Calculations on CdS₂C₂N₂ [No. 6] with DFT-r2SCAN yield a density ρ of 2.65 g cm⁻³, a formation energy ΔEcp relative to the most competing phases of 344 meV atom⁻¹ and a cohesive energy of 4.43 eV/atom. With DFT-r2SCAN, we obtain for Ba2SrO2 [Cmcm] a density ρ of 2.99 g cm⁻³, a cohesive energy of 4.51 eV/atom and a Fermi-level density of states of 0.492 per eV per atom.